First-principles data

At the rev-vdW-DF2 level, subsurface interstitial N under the stepped Ir(211) surface (the most weakly bound atom of an adsorbed layer of 5.5 N atoms/nm² (4 per cell), with the others left on the surface, most stable site 2.15 to 4.3 Å deep) (remark: this method missed its lab check on pure metals; reference state: metastable, as a structure with two adatoms bonded lies lower) shows an energy relative to the adsorbed state N* of 2.52 eV.
At the BEEF-vdW on rescaled rev-vdW-DF2 geometries level, a subsurface N interstitial in CoSi(100) (Co/Si termination) (nitrogen overlayer of 10.3 atoms/nm² (8 per cell), most loosely bound atom at its most stable interstitial site 2.15–4.3 Å deep, others left adsorbed) (remark: the same calculation in rev-vdW-DF2 missed its lab check on pure metals; a whole plane shifted sideways, so it may depend on the slab's size; metastable, as a structure with a displaced host atom lies over 1 eV lower; reference state: metastable, as a structure with another adatom moved lies over 1 eV lower) shows an energy relative to the adsorbed state N* of 1.78 eV.
According to rev-vdW-DF2, subsurface nitrogen occupying an interstitial position in Si-terminated tetragonal WSi2(112) (nitrogen overlayer of 4.8 atoms/nm² (4 per cell), most loosely bound atom at its most stable interstitial site 2.15–4.3 Å deep, others left adsorbed) (remark: this method missed its lab check on pure metals) has an energy relative to the adsorbed state N* of 2.90 eV.
At the BEEF-vdW on rescaled rev-vdW-DF2 geometries level, interstitial nitrogen just below the molybdenum (100) surface (nitrogen overlayer of 5.0 atoms/nm² (4 per cell), most loosely bound atom at its most stable interstitial site 2.15–4.3 Å deep, others left adsorbed) (remark: the same calculation in rev-vdW-DF2 missed its lab check on pure metals) shows an energy relative to the adsorbed state N* of 2.10 eV.
At the RPBE on rescaled rev-vdW-DF2 geometries level, a subsurface N interstitial in TiSi(210) (Si/Ti termination) (axes b < c < a, the most weakly bound atom of an adsorbed layer of 10.3 N atoms/nm² (10 per cell), with the others left on the surface, most stable site up to 2.15 Å deep) (remark: the same calculation in rev-vdW-DF2 missed its lab check on pure metals; the layer reconstructs the surface, and other reconstructions may be lower; reference state: metastable, as a structure with one of the layer's atoms under the surface lies lower) shows an energy relative to the adsorbed state N* of -0.05 eV.